Simulation summary

amorphous InGaZnO4 with a low mass density of 4.75 g cm⁻³, In atom (with a share of the trapped electrons; neighbours O at 2.16, 2.19 and 2.30 Å; nearest metal In at 2.90 Å; 3.25 Å from the defect) at an O vacancy holding one H (charge -1; as H on metal; the missing O was bonded to 2 In and 1 Ga; nearest metals Ga at 1.8 Å, In at 2.2 Å, Zn at 2.7 Å, Ga at 3.0 Å and In at 3.2 Å) by LAK on r²SCAN geometries (remark: such values missed their lab check, which had only other elements; a learned potential made the glass; it may ionize in a larger cell; metals trap two of the electrons, and in HSE06 such forms are almost never as stable as charge +1) -> ¹¹⁵In quadrupolar coupling constant C_Q -326 MHz, electric field gradient asymmetry parameter 0.28